{"formula": "HNEt2 adsorbed on α-cristobalite SiO2(101) with 2.4 OSiMe3 and 2.4 OH per nm²", "case": "coverage 0.61 per nm², intact", "xc": "HSE06-D3//r2SCAN+rVV10", "remark": "not checked against measurements; distant slab atoms move, so it may depend on the cell's size; one of several forms of this termination", "energy of adsorption, negative when adsorption is favorable [eV]": -0.81}
{"formula": "the gas-phase ligand exchange MoF6 + SiH(CH3)3 → MoHF5 + SiF(CH3)3", "xc": "PBE0-D3(BJ)//ωB97X-D3(BJ)", "remark": "not checked against measurements", "enthalpy of reaction at 298 K [kJ mol⁻¹]": -34.0}
{"formula": "bare Ru(0001) surface", "case": "C atom (bonded to F, and to 3 Ru of the surface) of intact adsorbed CF, adsorbate coverage of 0.99 per nm²", "xc": "r2SCAN ΔSCF on r2SCAN+rVV10 geometries", "remark": "not checked against measurements", "carbon 1s core-electron binding energy shift (ΔCEBE) from C bonded to 4 H in gaseous CH4, after addition of the work function of the surface without adsorbate [eV]": -0.95, "carbon 1s chemical shift (initial-state part, relative to carbon bonded to 4 H in CH4 vapour, after adding the work function of the surface without adsorbates) [eV]": 4.09, "relaxation contribution to the C 1s chemical shift relative to C bonded to 4 H in the free CH4 molecule, after addition of the adsorbate-free substrate's work function [eV]": -5.04}
{"formula": "pristine monoclinic HfO2(-111)", "case": "Cl atom (bonded to Ti, and to Hf of the surface; one of 3 alike) of intact adsorbed TiCl4, adsorbate coverage of 0.76 per nm²", "xc": "r2SCAN ΔSCF on r2SCAN+rVV10 geometries", "remark": "its lab check passed, but had no case like this", "binding energy Eb of the chlorine 2p3/2 level with respect to the vacuum level of the surface without adsorbates (calibrated to one measured line) [eV]": 204.25}
{"formula": "a-TiO2 (4.1 OH/nm²)", "case": "reaction O-H* + MoCl5 → O-MoCl4* + HCl at a full inhibitor layer of acetylacetone (enol) (bound by Hacac + OH* → C5H7O2* + H2O; 2.0 per nm²), less one molecule per cell,, supercell area 1.46 nm², p_gas = 10 Pa", "xc": "transition-state theory on optB88-vdW//r2SCAN+rVV10", "remark": "not checked against measurements; one patch of a glass that a learned potential made; with estimated vibrations", "Arrhenius activation energy referenced to the adsorbed state at 400 °C [eV]": 0.22, "log10 of the rate constant from the adsorbed state in s⁻¹ at 400 °C": 11.6, "log10 of the reverse rate constant in s⁻¹ at 400 °C": 11.8, "log10 of the desorption rate constant of the gaseous product in s⁻¹ at 400 °C": 13.0, "log10 γ (γ = reaction probability per collision) at 400 °C": 0.0}
{"formula": "clean Si(001)-2×1", "case": "reaction PH3(g) → PH2* + H* (dissociative adsorption) at neighbouring atoms of two dimers in one row (bare Si and bare Si), 2.36 nm² cell", "xc": "r2SCAN+rVV10", "remark": "not checked against measurements", "energy of adsorption before reaction, with negative values for bound states [eV]": -1.30}
{"formula": "free-standing Hf0.5Zr0.5O2 slab (parent phase: polar orthorhombic Pca21, orientation: (101), cation layers: 8)", "case": "polarization along the c axis, alternating Hf/Zr layers, NH2⁻ added to the positive side and H⁺ to the negative side, 1 of each per 37 Å² surface cell", "xc": "r2SCAN+rVV10", "remark": "not checked against measurements", "interplanar spacing of cation planes 7 and 8, indexed from the surface the polarization points toward [Å]": 1.630}
{"formula": "a bilayer of MoSSe (Se-Mo-S from the bottom) on MoSe2 in AbA AcA stacking", "case": "sites lettered from the bottom, anions in capitals, strained to a common lattice", "xc": "HSE06-D3(BJ) on r2SCAN+rVV10 geometries", "remark": "not checked against measurements", "electrostatic potential offset between vacuum plateaus (top minus bottom) [mV]": -769.1}